DFT results

We ran r²SCAN+rVV10 on CuHg2GaTe4 [I-42m] and found that its electrons per atom (filled shells, Ga 4p) is 1.9, its electrons per atom (filled shells, Te 5s) is 1.8, its band centre from the valence band top (filled shells, Te 5s) is -11.64 eV, its electrons per atom (filled shells, Te 5p) is 4.6 and its band centre from the valence band top (filled shells, Te 5p) is -2.99 eV.
When Ti3Nb2B6 [Cmmm, orthorhombic] is calculated with r2SCAN, the electrons per atom (filled shells, Ti 3d) is 2.8, the band centre from the Fermi level (filled shells, Ti 3d) is -2.09 eV, the electrons per atom (filled shells, Nb 4d) is 4.1, the band centre from the Fermi level (filled shells, Nb 4d) is -2.60 eV, the electrons per atom (filled shells, B 2p) is 2.6 and the band centre from the Fermi level (filled shells, B 2p) is -4.02 eV.
We ran r2SCAN on Li3Mg2ReO6 [C2/m, monoclinic] and found that its electrons per atom (filled shells, Re 5d) is 4.4, its band centre from the valence band top (filled shells, Re 5d) is -4.82 eV, its electrons per atom (filled shells, O 2p) is 5.2 and its band centre from the valence band top (filled shells, O 2p) is -4.33 eV.
We ran r²SCAN+U on FeTaO4 [Pbcn] and found that its electrons per atom (filled shells, Fe 3d) is 5.6, its band centre from the valence band top (filled shells, Fe 3d) is -5.80 eV, its electrons per atom (filled shells, Ta 5d) is 2.3, its band centre from the valence band top (filled shells, Ta 5d) is -4.17 eV, its electrons per atom (filled shells, O 2p) is 5.0 and its band centre from the valence band top (filled shells, O 2p) is -2.83 eV.
We ran r²SCAN+U on Ac3ZnFe2O9 [P-3m1, trigonal] and found that its electrons per atom (filled shells, Ac 5f) is 0.4, its band centre from the Fermi level (filled shells, Ac 5f) is -3.47 eV, its electrons per atom (filled shells, O 2p) is 4.9 and its band centre from the Fermi level (filled shells, O 2p) is -3.30 eV.
When ScRuPdSn [F-43m, cubic] is calculated with r2SCAN, the electrons per atom (filled shells, Sn 5s) is 1.3, the band centre from the Fermi level (filled shells, Sn 5s) is -8.68 eV, the electrons per atom (filled shells, Sn 5p) is 2.8 and the band centre from the Fermi level (filled shells, Sn 5p) is -4.00 eV.
When Am2Ge [P-62m, hexagonal] is calculated with r2SCAN, the electrons per atom (filled shells, Ge 4p) is 2.7 and the band centre from the Fermi level (filled shells, Ge 4p) is -1.69 eV.
When WSb3(PO4)6 [R3, rhombohedral] is calculated with r²SCAN+U, the electrons per atom (filled shells, W 5d) is 3.0, the band centre from the valence band top (filled shells, W 5d) is -7.45 eV, the electrons per atom (filled shells, Sb 5s) is 1.3, the band centre from the valence band top (filled shells, Sb 5s) is -7.81 eV, the electrons per atom (filled shells, Sb 5p) is 1.2 and the band centre from the valence band top (filled shells, Sb 5p) is -7.66 eV.